First-principles data

- Rh3W (Pmmn, orthorhombic): TM average DOS within approximately ±0.2 eV of the Fermi level 0.828 states/eV per atom